DFT results

Calculations on GaAlNP (P3m1) with DFT (PBEsol) yield a lowest optical phonon at the zone centre (negative if imaginary) of 108.5 cm⁻¹.
With DFT (PBEsol), we obtain for ordered Mg0.75Zn0.25Se (Cmmm) an energy of formation of -1.03 eV per atom.
Calculations on Pd3Nb2Se8 (Pbam) (at 1.5 GPa) with DFT (PBEsol) yield a volume of 21.0 Å³ per atom.
Calculations on ordered Zr0.5Hf0.5N (P4/mmm) with DFT-LDA yield a density of states within about 0.2 eV of the Fermi level of 0.300 states/eV per atom and a mean Fermi velocity of 10.44 10⁵ m/s.
Calculations on MnPbSTe (R3m) with DFT (PBE) (remark: not the ground state) yield a volume of 26.1 Å³ per atom.
With DFT-LDA, we obtain for a sheet of CdTeMoO6 (+3% uniaxial strain in its plane, at right angles to a shortest lattice vector) an electron affinity of 4.99 eV.
With HSE06@PBE, we obtain for ordered HfS1.75Se0.25 (P3m1) (-0.75% biaxial strain in the (0001) plane) a calculated band gap of 1.53 eV.
With DFT (PBE), we obtain for InGa2Al2Sb5 (Cm) (+0.8% biaxial strain in the (010) plane) a volume of 31.7 Å³ per atom.